HSE06 ΔSCF run on SiO2 film on the Si(001) substrate, Si atom (bonded to 3 O at 1.62 to 1.64 Å and 1 Si at 2.57 Å; 1.3 Å from the defect's centre; 1.2 Å into the amorphous SiO2 from the interface) at an O vacancy (charge 0; 0.5 Å into the amorphous SiO2 from the interface) in a stack (remark: atoms' shifts narrowly missed their lab check; one small model of the interface; the frozen core made Si's shifts 12% too large in test molecules; includes this model's interface dipole) finished: silicon 2p core-electron binding energy relative to its average inside the Si with the defect absent = 2.84 eV